Computed values

Q: What does r2SCAN+U give for Mg30CoMnO32 [P4/mmm]?
A: The theoretical band gap is 2.58 eV.

Q: What does hybrid DFT (HSE06) give for Ag2SnSeS2 [#44]?
A: The theoretical band gap is 0.53 eV.

Task: estimate the r2SCAN+rVV10 result for CaSiO3 [P21/c].
Answer: theoretical band gap 5.70 eV

Task: estimate the hybrid DFT (HSE06) result for AgZn18W17N36 [#187].
Answer: theoretical band gap 0.13 eV

Task: estimate the hybrid DFT (HSE06) result for LaWBO6 [#4].
Answer: theoretical band gap 5.43 eV

Task: estimate the DD-r2SCANH with spin-orbit coupling result for PbZrO3 [Amm2].
Answer: theoretical band gap 3.97 eV

Task: estimate the HSE06 with spin-orbit coupling result for ullmannite-type PdSbTe.
Answer: theoretical band gap 0.00 eV
In the lab, PdSbTe (cobaltite type) shows a band gap of 0 eV (a metal, no gap).

Task: estimate the DFT (r2SCAN) result for BaAgScTe3 [Cmcm].
Answer: theoretical band gap 0.70 eV